Computed values

GeSi7 (space group Amm2, No. 38) / DFT (PBEsol) / lattice parameter a 3.863 Å / lattice constant b 7.724 Å / c-axis length 10.91 Å / density 2.746 g/cm^3 / nearest-neighbor distance averaged over all atoms 2.357 Å / minimum first-shell distance around Si 2.348 Å